* Pd (space group Fm-3m, No. 225), I bound to a monovacancy, I at a site neighboring 12 Pd: r2SCAN (remark: run without spin, though r2SCAN would give the crystal moments) Bader charge of I 0.28 e, Bader volume of I 18.7 Å³
* clean Si-Co-Si trilayer-terminated CoSi2(111), I atom (bonded to Si and Co of the surface; one of 2 alike) of reacted SiI4 (split into I2Si (on Co and Si) and 2 × I (on Co and Si)), coverage 0.91 × 10¹⁴ cm⁻²: r²SCAN on r²SCAN+rVV10 geometries (remark: other products may be lower) Bader charge of I (ground state) -0.33 e, Bader charge of I (with the core hole, counting its charge) 0.04 e, adsorbate's gain of Bader electrons with the core hole (which overstates the charge transfer) 0.74
* Si0.5Ge0.5(100) with Si–OH and Ge–H on every dimer, alternating sides along the dimer row, I atom (bonded to Si of the surface) of reacted SiH2I2 (split into H2ISi (on Ge) and I (on Si)), coverage 0.82 × 10¹⁴ cm⁻²: r²SCAN on r²SCAN+rVV10 geometries (remark: one random arrangement of the alloy; other products may be lower) Bader charge of I (ground state) -0.56 e, Bader charge of I (with the core hole, counting its charge) 0.06 e, adsorbate's gain of Bader electrons with the core hole (which overstates the charge transfer) 0.31